Simulation summary

Calculations on the aqueous cleavage of the Si-O bond of Si-OH at a corner of the cube Si8O12, whose other corners bear H (a cluster model of SiO2) by water (helped by H3PO4) (3 further explicit waters, etchant at 1 mol/L, associative path) with r²SCAN-D4/SMD//B3LYP-D4 (remark: this method missed its lab check) yield a reactant-complex free energy at 25 °C, referenced to the free reactants of 8.4 kJ mol⁻¹, a G_rel of the 1st TS (Si–O formation with 2-fold H transfer, 25 °C, separated reactants as reference) of 72.7 kJ mol⁻¹, a ΔG(isolated reactants → transition state 2) for cleavage of the Si–O bond at 25 °C of 68.4 kJ mol⁻¹ and a product-complex free energy at 25 °C, referenced to the free reactants of 13.4 kJ mol⁻¹.
Calculations on a V_Te-V_Zn pair in zinc telluride (ZnTe) (in its lowest form at each charge) with r2SCAN (remark: not checked against measurements) yield an algebraically smallest eigenvalue of Pij, the elastic dipole tensor, in the 0 charge state (positive if the crystal expands) of -0.7 eV, a second-largest principal component of the elastic dipole tensor for charge state 0 (positive if the defect expands the lattice) of 1.7 eV and a highest principal component of the elastic dipole tensor, P_max (charge state 0, positive for expansion of the host) of 1.7 eV.
Calculations on the ligand-exchange pathway from ReCl5 + BH3 to ReHCl4 + BH2Cl in the gas phase with ωB97M-V//ωB97X-D3(BJ) (ωB97X-V for some structures) (remark: not checked against measurements; strong spin-orbit coupling is left out) yield a ΔHTS (T = 298 K, triplet, step 2/2, rel. to separated reactants) of -44.4 kJ mol⁻¹.
Calculations on perovskite KTaO3:Na (1 Na_K per 8 f.u.) (stress-free, space group Pm-3m, pseudocubic axes a ≤ b ≤ c) with PBEsol on r²SCAN+rVV10 geometries (remark: not checked against measurements) yield an average tantalum Born charge along a of 8.74 e, a mean tantalum dynamical effective charge along the b axis of 8.74 e, an average Born effective charge of Ta along the c axis of 8.74 e, an average oxygen Born charge along a of -3.29 e, a mean oxygen dynamical effective charge along the b axis of -3.29 e and an average Born effective charge of O along the c axis of -3.29 e.